Calculated properties

r2SCAN+rVV10 predicts that the band of the bend of CH bonded to two C and Hf (mixed with the C-C stretch of CH bonded to two C and Hf; the highest in wavenumber of 6 such; 4 modes per cell) at the reacting site after the step O-H* + HfCp2Cl2 → O-Hf(C5H5)2Cl* + HCl on alpha-cristobalite SiO₂ (101) surface carrying 4.9 × 10¹⁴ single silanols/cm² (cell area 1.6 nm²) (remark: the product may have lower forms) has a relative weight of the specified vibration in the band of 54 %.